DFT results

HSE06 gives Sr2P2O7 in C2/m (sheared by +3.38% between the [001] and [010] axes) a theoretical minimum direct energy gap of 7.008 eV.
PBEsol gives CsAcO2 in P6_3/mmc a lowest optical phonon frequency at Γ (imaginary shown as negative) of 26.67 1/cm, an average high-frequency dielectric constant of 4.087 and a directionally averaged long-wavelength refractive index of 2.022.